First-principles data

Task: estimate the r2SCAN with the RPA's correction result for a neutral Cu vacancy in L11 PtCu [R-3m].
Answer: RPA-corrected copper vacancy formation energy 1.23 eV